Computed values

Crystal, Symmetry, Case, Functional, Remark, Result
TaMo₂CrN₄, P3m1, at 9 GPa, LDA, doubtful, volume per atom 9.3 Å^3/atom
BaSrTi₂O₆, I4mm, "+4.5% shear, axes [001] and [100]", rigid-ion Morse (force field), doubtful, strain energy per atom 10.12 meV/atom; shear stress 5.785 GPa
Sn₂GeSi₄, R3m, -, PBE, -, enthalpy of formation 0.16 eV/atom
ordered Ga₁.₅Al₀.₅O₃, R3, +1.5% axial strain in the [0001] direction, GFN1-xTB (tight binding), -, volume per atom 10.4 Å^3/atom